Simulation summary

uncovered (100) face of Si$_{0.5}$Ge$_{0.5}$, reconstructed into asymmetric dimers with primitive (2×2) periodicity, F atom (bonded to Si of the surface; F-surface Si 1.61 Å) of reacted ClF3 (split into Cl (on Ge) and 3 × F (on Si)), coverage 0.82 × 10¹⁴ cm⁻²; PBEsol ΔSCF on r2SCAN+rVV10 geometries (remark: one random arrangement of the alloy; other products may be lower); core-level F 1s binding energy (from the vacuum level of the adsorbate-free surface, calibrated to one measured line): 689.83 eV
fluorinated monoclinic HfO$_2$(-111) surface (18.3 F/nm²), surface F atom (bonded to Hf, and to Al of the adsorbate; 0.1 Å above the adsorbate-free surface's top heavy atom) beside intact adsorbed AlMe3, coverage 0.76 × 10¹⁴ cm⁻²; r2SCAN ΔSCF on r2SCAN+rVV10 geometries (remark: its lab check passed, but had no case like this; the surface is metastable, as it has a lower form; partly dissociated, with a bond stretched by over 18%; at best metastable, as a reacted form is lower; a bond of the surface opens); core-level F 1s binding energy (from the vacuum level of the adsorbate-free surface, calibrated to one measured line): 693.12 eV
bare α-Al2O3(0001), F atom (bonded to Ta; one of 2 alike) of intact adsorbed TaF5, coverage 0.73 per nm²; r2SCAN ΔSCF on r2SCAN+rVV10 geometries (remark: its lab check passed, but had no case like this); core-level F 1s binding energy (from the vacuum level of the adsorbate-free surface, calibrated to one measured line): 689.88 eV
TiO$_2$(001) (anatase, hydroxylated, terminal OH at 4.7 nm⁻²), F atom (bonded to Xe, and to Ti of the surface) of intact adsorbed XeF2, coverage 0.78 × 10¹⁴ cm⁻²; PBEsol ΔSCF on r2SCAN+rVV10 geometries (remark: its lab check passed, but had no case like this; the real surface's full reconstruction is left out; at best metastable, as a reacted form is lower; less sure, as electrons probably drifted into a level that the hole pulls down); core-level F 1s binding energy (from the vacuum level of the adsorbate-free surface, calibrated to one measured line): 690.64 eV
F-covered Si(100)-p(2×1) with all dimers doubly occupied (one F per dimer Si), surface F atom (bonded to Si of the adsorbate; 0.1 Å above the adsorbate-free surface's top heavy atom) beside reacted Si2H6 (split into H4Si (with no bond to the surface) and FH2Si (with F from the slab, on Si)), coverage 0.85 × 10¹⁴ cm⁻²; PBEsol ΔSCF on r2SCAN+rVV10 geometries (remark: its lab check passed, but had no case like this; other products may be lower); core-level F 1s binding energy (from the vacuum level of the adsorbate-free surface, calibrated to one measured line): 691.81 eV
pristine hexagonal La$_2$O$_3$(0001), F atom (in F4S; bonded to S, and to La of the surface; F-S 1.58 Å, F-surface La 3.00 Å) of reacted SF6 (split into F4S (on La) and 2 × F (on La)), coverage 0.83 × 10¹⁴ cm⁻²; HSE06 ΔSCF on r2SCAN+rVV10 geometries (remark: its lab check passed, but had no case like this; other products may be lower; a little less sure, as it converged slowly); core-level F 1s binding energy (from the vacuum level of the adsorbate-free surface, calibrated to one measured line): 693.20 eV